DFT results

With r2SCAN with HSE06 band edges, we obtain for a nitrogen-for-oxygen substitution in MgSnO₃ in R3c a zero phonon line (hole capture at charge -1) of 2.83 eV, a relaxation energy (hole capture at charge -1) of 1.05 eV, a mean phonon energy (hole capture at charge -1) of 55 meV, a lower bound on the Huang Rhys factor (hole capture at charge -1) of 19.2, a classical barrier to nonradiative capture (hole capture at charge -1) of 0.75 eV and an emission peak if radiative (hole capture at charge -1) of 1.78 eV.